First-principles data

Within PBE0-D3(BJ)//ωB97X-D3(BJ), the gas-phase dissociative ionization e⁻ + Si(GeH3)(NMe2)3 → Si(NMe2)3⁺ + GeH3 + 2 e⁻ (remark: not checked against measurements) is found to have an Eth (thermochemical, 0 K) of 8.11 eV.
the gas-phase ion-pair formation e⁻ + Sn(tBu)(NMe2)2 → Sn(tBu)(NMe2)⁻ + NMe2⁺ (rearranged) + e⁻ was studied in ωB97M-V//ωB97X-D3(BJ) (remark: not checked against measurements), where its Eth (thermochemical, 0 K) equals 6.30 eV.
Within r²SCAN-D4//ωB97X-D3(BJ), the gas-phase dissociative ionization e⁻ + AsMe2(NEt2) → AsMe(NEt2) + CH3⁺ + 2 e⁻ (remark: not checked against measurements) is found to have an Eth (thermochemical, 0 K) of 12.46 eV.
Within ωB97M-V//ωB97X-D3(BJ), the gas-phase ion-pair formation e⁻ + Si(OMe)3(dmae) → Si(OMe)2(dmae)⁺ + OCH3⁻ + e⁻ (dmae: 2-dimethylaminoethoxo) (remark: not checked against measurements) is found to have an Eth (thermochemical, 0 K) of 7.47 eV.
dissociative electron capture by gaseous SeCl(NiPr2) to form the SeCl⁻ anion and neutral NiPr2 was studied in PBE0-D3(BJ)//ωB97X-D3(BJ) (remark: not checked against measurements), where its Eth (thermochemical, 0 K) equals -0.05 eV.
Within ωB97M-V//ωB97X-D3(BJ), the gas-phase dissociative ionization e⁻ + MnCp(CO)(SMe2) → Mn(CO)(SMe2)⁺ + Cp + 2 e⁻ (remark: not checked against measurements) is found to have an Eth (thermochemical, 0 K) of 8.83 eV.
the gas-phase ion-pair formation e⁻ + Te(NH2)(NHtBu) → Te(NHtBu)⁺ + NH2⁻ + e⁻ was studied in PBE0-D3(BJ)//ωB97X-D3(BJ) (remark: not checked against measurements; a ground state's spin is unsure), where its Eth (thermochemical, 0 K) equals 9.10 eV.
the gas-phase dissociative ionization e⁻ + Se(tBu)2 → Se(tBu)⁺ + tBu + 2 e⁻ was studied in B2GP-PLYP-D3(BJ)//ωB97X-D3(BJ) (remark: not checked against measurements), where its Eth (thermochemical, 0 K) equals 10.70 eV.
Within ωB97M-V//ωB97X-D3(BJ), the gas-phase ion-pair formation e⁻ + BCl2(hfac) → BCl2⁺ + hfac⁻ + e⁻ (hfac: hexafluoroacetylacetonato) (remark: not checked against measurements) is found to have an Eth (thermochemical, 0 K) of 8.76 eV.
the gas-phase ion-pair formation e⁻ + GeH(NMe2)2 → Ge(NMe2)2⁺ + H⁻ + e⁻ was studied in CCSD(T)//ωB97X-D3(BJ) (remark: not checked against measurements), where its Eth (thermochemical, 0 K) equals 7.99 eV.
Within ωB97M-V//ωB97X-D3(BJ), the gas-phase dissociative ionization e⁻ + La(NH2)(OiPr)2 → La(OiPr)2 + NH2⁺ + 2 e⁻ (remark: not checked against measurements) is found to have an Eth (thermochemical, 0 K) of 15.03 eV.
the gas-phase ion-pair formation e⁻ + AsH(NEtMe)2 → AsH(NEtMe)⁻ + NEtMe⁺ (rearranged) + e⁻ was studied in ωB97M-V//ωB97X-D3(BJ) (remark: not checked against measurements), where its Eth (thermochemical, 0 K) equals 6.51 eV.